First-principles data

CH2CHCH(CH2)O* → CH2CCH(CH2)O* + H* on Ir(100) by rev-vdW-DF2 -> breaking C-H bond distance at the TS 1.51 Å, ν_imag of the transition state (magnitude, slab frozen) 765 cm⁻¹, total net Bader charge of the adsorbed species in the TS geometry -0.60 e, ZPE difference between transition state and initial state -0.18 eV
paraguanajuatite (bismuth triselenide), tin-for-bismuth substitution by hybrid DFT (HSE06) (remark: spin-orbit coupling matters here, and is left out; this method missed its lab check) -> (+/-) transition level above the valence band 0.53 eV, (+/-) transition level below the conduction band 0.31 eV
amorphous In-Zn oxide (In:Zn = 2:1), O atom (bonded to 2 In and 2 Zn; 3.21 Å from the defect) at interstitial H (charge +1; as a hydroxyl; nearest metals In at 2.6 Å, In at 2.7 Å, In at 2.7 Å, Zn at 2.8 Å and In at 2.9 Å) by HSE06 on r2SCAN geometries (remark: such values missed their lab check; a learned potential made the glass; includes a lasting rearrangement of the glass) -> nuclear quadrupole coupling constant C_Q of ¹⁷O 4.42 MHz
m-hafnium dioxide, defect pair of a carbon-for-oxygen substitution and a zirconium-for-hafnium substitution, charge +1, spin 1/2, on the O site with 3 Hf at a mean 2.08 Å, about C1 symmetry, nucleus: Hf with 6 O at 2.07 to 2.25 Å and 1 C at 2.21 Å, 2.21 Å from the atom with the most spin by DD-PBE0 on HSE06 geometries -> N↑ − N↓ in the atom's Voronoi cell 0.016 electrons
subsurface interstitial Cl under the Co/Si-terminated CoSi(100) surface, 1.3 Cl atoms/nm², most stable site 2.15 to 4.3 Å deep by rev-vdW-DF2 (remark: metastable, as a structure with a displaced host atom lies over 1 eV lower) -> lowest of three vibrational eigenfrequencies with only the Cl atom free to move 311 cm⁻¹, middle of three vibrational eigenfrequencies with only the Cl atom free to move 378 cm⁻¹, vibrational wavenumber of Cl in the frozen host (highest of its three modes) 481 cm⁻¹
fluorinated wurtzite-phase ZnO(10-10) carrying 11.9 F/nm², C atom (in C3H9Si; bonded to 3 H and Si; one of 3 alike) of reacted SiMe3Cl (split into C3H9Si (on F) and Cl (on Zn)), 0.75 nm⁻² coverage by r2SCAN+rVV10 (remark: the surface is metastable, as it has a lower form; other products may be lower) -> d(C–H) 1.09 Å, d(C–Si) 1.85 Å, height above the topmost non-hydrogen atom of the adsorbate-free surface 2.4 Å
MoSi2 (moly disilicide) (I4/mmm), (001) cleavage with Ge replacing Si atoms at the fracture plane, C11b structure with 2.44 Ge atoms per nm² (equivalently 1 per 4 2D primitive cells), neutral cell, separation between planes 1.33 Å apart, both cleavage faces terminated by Si by DFT (r2SCAN) (remark: not checked against measurements) -> change in relaxed work of separation per Ge atom (bulk-to-surface segregation energy, negative if embrittling) -0.88 eV, relative change in relaxed W_sep vs. the pure crystal -6.9 %, relaxed cleavage energy (sum over both faces) 4.58 J/m^2
otherwise clean GaP(001)-2×4 with mixed dimers, reaction AsH2C(CH3)3(g) + CH3* → AsHC(CH3)3* + CH4(g) (exchange with a surface group; the molecule's H atom bonds to the surface group's C atom, and the rest of the molecule stays on the surface) at a surface Ga atom, a neighbouring P bears H, 2.36 nm² cell by RPBE//r2SCAN+rVV10 (remark: not checked against measurements; the barrier may be largely the molecule's release from another site) -> E(TS) − E(adsorbed reactants) 1.68 eV, barrier height measured from the separated reactants 1.62 eV, Ea,rev (from adsorbed products) 1.98 eV
pristine Ag(111), ordered monolayer of the sulfonic acid C4H10O3S (R-SO3H → RSO3* + ½ H2, R = butyl), 4.63 molecules/nm², 1 per cell by rev-vdW-DF2 (remark: this kind of calculation missed its lab check) -> z_max(molecules) − z_max(uncoated surface), excluding H atoms 7.2 Å
AlSc (Pm-3m), interstitial boron atom, lowest-energy site, B coordinated by 2 Al and 4 Sc by DFT (r2SCAN) -> QTAIM atomic charge q(B) -2.81 e, V_Bader(B) 19.0 Å3
amorphous 1:2:1 indium-gallium-zinc oxide, O atom (bonded to 2 In and 1 Ga; to 3 In without the defect; 2.54 Å from the defect) at an O vacancy holding one H (charge -1; as H on metal; the missing O was bonded to 1 In and 2 Ga; nearest metals Ga at 1.9 Å, Ga at 1.9 Å, Zn at 3.0 Å, Ga at 3.1 Å and Ga at 3.2 Å) by LAK on r2SCAN geometries (remark: such values missed their lab check; a learned potential made the glass; it may ionize in a larger cell; metals trap two of the electrons, and in HSE06 such forms are almost never as stable as charge +1; includes a lasting rearrangement of the glass) -> nuclear quadrupole coupling constant C_Q of ¹⁷O -5.52 MHz
Ruddlesden-Popper Sr4Ti3O10 with Sr-site Ba substitution (x = 2/2 per formula unit), lowest-energy arrangement found, stress-free, space group I4mm, axes of the ideal Ruddlesden-Popper cell with a ≤ b, single domain at 0 K, clamped strain by DFT (LDA) (remark: the same calculation in r2SCAN+rVV10 missed its lab check; functionals disagree over twofold along one direction; functionals disagree on whether it's polar; the cell is polar, so this may be a frozen ferroelectric's response) -> smallest principal component of the static permittivity tensor 38.0, intermediate principal static dielectric constant 281, maximum principal static relative permittivity 281
Sc- and Cl-doped o-ZrO2 (Pca2₁), Sc on 6.25% of cation sites and Cl on 3.12% of anion sites, zero stress, one Zr30Sc2O62Cl2 SQS supercell, coherent switching, oxygen moving across the cation planes, Pbcm pathway by DFT (r2SCAN) (remark: the same calculation in r2SCAN+rVV10 missed its lab check; real films switch at far lower fields) -> intrinsic coercive field from max. dE/dP along the path, forward switching 12.9 MV/cm, Ec (intrinsic, max. path slope, backward) 12.4 MV/cm
α-cristobalite SiO2(101) with 4.9 single silanols per nm², band of the Si-O stretch of O bonded to Hf and Si (one mode per cell) at the reacting site after the step Hf-O-H* + InMe3 → Hf-O-InMe2* + CH4 (earlier: HfCl4 binds at O-H and loses Cl as HCl, then H2O replaces the grafted group's Cl with OH, releasing HCl (three times)), 1.6 nm² cell by DFT (PBEsol) (remark: such values missed their lab check in r2SCAN+rVV10; noisy force constants; the product may have lower forms) -> harmonic wavenumber 1014 cm⁻¹
pristine Si(001)(2×1), band of the rock of SiH3 bonded to C (mixed with the bend of SiH bonded to C and two Si; the higher in wavenumber of 2 such; one mode per cell) at the reacting site after the step SiH4(g) → SiH3* + H* (at the two atoms of one dimer (bare Si and bare C)), A_cell = 2.4 nm² by r2SCAN+rVV10 (remark: the structure has an imaginary mode, so may not be a minimum; the product may have lower forms) -> relative contribution of the named vibration to the band 42 %
ZrO2 (zirconium oxide) (Pca21), polar orthorhombic, axes b < c < a, uniaxial tension along [100], other stresses relaxed by DFT (PBEsol) (remark: the same calculation in r2SCAN missed its lab check; the functionals may not fail in the same way) -> tensile σ_ideal (first true-stress peak) 12.2 GPa
isolated H atom on unsupported graphene containing an SW(55-77) defect by HSE06-D3(BJ) on r2SCAN+rVV10 geometries (remark: r2SCAN+rVV10 missed the one such barrier measured; bonds of the sheet break open; partly strain, at r2SCAN+rVV10's lattice constant) -> E(TS) − E(sheet) − E(free atom) for passage through the sheet 1.19 eV, relative energy at the transition state for passing through the sheet (reference ½ H2) 3.45 eV, penetration TS energy referenced to an adatom on the defect-free sheet 1.96 eV
4H-carborundum, molybdenum-for-silicon substitution, 4H polytype, charge -1, spin 3/2, on the quasi-cubic site of Si, about Cs symmetry, nucleus: Si with 4 C at 1.83 to 1.89 Å, 3.12 Å from the atom with the most spin, mean of 2 alike by DD-PBE0 on HSE06 geometries -> N↑ − N↓ in the atom's Voronoi cell 0.037 electrons
diffusion of the pair of substitutional B and a vacancy on Si sites in bulk fluorite CoSi2 by DFT (r2SCAN) (remark: not checked against measurements) -> activation barrier for migration 1.41 eV
gaseous Si(NMe2)(OEt), name: (dimethylamido)(ethoxo)silicon by binary-encounter-Bethe (BEB) theory on G0W0 levels//ωB97X-D3(BJ) (remark: not checked against measurements) -> total electron-impact ionization cross section at 70 eV 19.6 Å², total electron-impact ionization cross section at 100 eV 19.0 Å², total electron-impact ionization cross section at 200 eV 15.0 Å², total electron-impact ionization cross section at 500 eV 8.77 Å², total electron-impact ionization cross section at 1000 eV 5.30 Å²
Si4O5N2 on Si(001), N atom (bonded to 3 Si at 1.69 to 1.94 Å; 4.3 Å from the defect's centre; 1.8 Å into the amorphous Si4O5N2 from the interface) at a Si dangling bond (backed by three Si, a model of the Pb1 centre) with added O (charge -1; 0.2 Å into the Si from the interface) in a stack by PBEsol ΔSCF on HSE06 geometries (remark: atoms' shifts narrowly missed their lab check; one small model of the interface) -> N 1s chemical shift relative to the same atom in the absence of the defect -1.20 eV, initial-state contribution to the N 1s core-level shift relative to the same atom without the defect -0.93 eV, core-hole screening contribution to the N 1s shift with respect to the same atom in the absence of the defect -0.27 eV
hydrogen interstitial (H_i) in a-In-Ga-Mg-O with In:Ga:Mg = 1:1:1, averaged over O sites coordinated by 3 In by DFT (r2SCAN) (remark: a learned potential made the glass; not checked against measurements) -> relative site energy versus the average O site (q = +1) -0.34 eV
In-Zn-O in the amorphous phase (In:Zn at. ratio 5:1), O atom (bonded to 4 In; 3.88 Å from the defect) at an O vacancy holding two H (charge 0; as two H on metals; the missing O was bonded to 3 In; nearest metals In at 1.8 Å, In at 2.2 Å, In at 2.3 Å, In at 3.1 Å and In at 3.3 Å) by DFT (r2SCAN) (remark: not checked against measurements; a learned potential made the glass; includes a lasting rearrangement of the glass; with the core hole its sign may differ) -> O 1s binding energy shift in the initial-state approximation, relative to the O mean in the pristine film 0.47 eV, O 1s BE shift (initial state only, same atom, defective minus pristine) 0.07 eV
InP (indium(III) phosphide) (F-43m), Be_In at the In core of the perfect 60° dislocation, Burgers vector 1/2⟨110⟩, line along ⟨110⟩, glide plane (111), core structure: glide set, with a 5/7 ring and a single period, one defect per 16.7 Å of line by dielectric-dependent r2SCAN hybrid on r2SCAN geometries (remark: the same calculation in r2SCAN missed its lab check in Si; includes the potential of a charged line, which depends on the cell) -> dislocation binding energy of the defect with charge -1, positive if attractive 0.53 eV